First-principles data

crystal	symmetry	theory	magnetic moment per atom [μB per atom]
Tl2MgVF6	Fm-3m	r2SCAN+U	0.30
Na2UTi2S6	C2/m	DFT (r2SCAN)	0.36
K3PbIrO6	R-3c	DFT (r2SCAN)	0.00
La3Ni8Sn	R3m	DFT (r2SCAN)	0.06
YWO4	Cmmm	r2SCAN+U	0.00
Np2N	P-3m1	DFT (r2SCAN)	0.00
MnNi12Sb3	P4/mmm	DFT (r2SCAN)	0.41
Ag2IrF8	C2/m	r2SCAN+rVV10	0.27